Computed values

* amorphous-phase Al2O3, θ(F) = 7.2 nm⁻², reaction AlI* + 2 F* → Al vacancy + AlF2I(g) at a top Al atom (originally bonded to 2 O and 2 F), 1.11 nm² surface cell: RPBE//r²SCAN+rVV10 (remark: not checked against measurements; one patch of a glass that a learned potential made; the surface is metastable, as it has a lower form) desorption energy of the etch product 1.57 eV
* HfF4 (amorphous), reaction HfI* + 3 F* → Hf vacancy + HfF3I(g) at a top Hf atom (originally bonded to 6 F), 1.39 nm² surface cell: RPBE//r²SCAN+rVV10 (remark: not checked against measurements; one site of one small amorphous model) desorption energy of the etch product 0.48 eV
* α-AlF3(01-12) at its fivefold site, reaction AlH2* + F* → Al vacancy + AlH2F(g) at a top Al atom (originally bonded to 5 F), 1.92 nm² cell: r²SCAN+rVV10 (remark: not checked against measurements) desorption energy of the etch product 4.42 eV
* (100) face of β-ZrF4, reaction ZrI3* + F* → Zr vacancy + ZrFI3(g) at a top Zr atom (originally bonded to 6 F), 1.54 nm² surface cell: r²SCAN+rVV10 (remark: not checked against measurements) desorption energy of the etch product 2.23 eV
* Cl-terminated (-111) surface of monoclinic HfO2 with 9.2 Cl atoms per nm², reaction Hf(dmae)* + 3 Cl* → Hf vacancy + HfCl3(dmae)(g) (dmae = 2-dimethylaminoethoxide) at a top Hf atom (originally bonded to 4 O and 3 Cl), 1.31 nm² surface cell: rev-vdW-DF2//r²SCAN+rVV10 (remark: not checked against measurements; includes the strain of a crowded layer; may include a rearrangement of the surface) desorption energy of the etch product 1.72 eV
* fluorinated β-Ga2O3(010) with 11.6 F/nm², reaction Ga(THF)* + 3 F* → Ga vacancy + GaF3(THF)(g) at a top Ga atom (originally bonded to 3 F and 2 O), 1.37 nm² surface cell: r²SCAN+rVV10 (remark: not checked against measurements; the surface is metastable, as it has a lower form) desorption energy of the etch product 5.32 eV
* NiCl2(10-14), reaction NiBr* + Cl* → Ni vacancy + NiClBr(g) at a top Ni atom (originally bonded to 5 Cl), 1.44 nm² cell: rev-vdW-DF2//r²SCAN+rVV10 (remark: not checked against measurements) desorption energy of the etch product 2.75 eV
* ScF3(100) (5-fold-coordinated site), reaction ScCl2* + F* → Sc vacancy + ScFCl2(g) at a top Sc atom (originally bonded to 5 F), 1.62 nm² surface cell: ωB97M-V//r²SCAN+rVV10 (remark: not checked against measurements; a state may be metastable; the vacancy's form may be peculiar to r2SCAN+rVV10) desorption energy of the etch product 5.42 eV